First-principles data

| Formula | Space group | Theory | Magnetic polarization J [T] | Spin polarization at the Fermi level [%] |
|---|---|---|---|---|
| Y2Ni2Pt5Ga | P4/mbm | r2SCAN | 0.045 | -22 |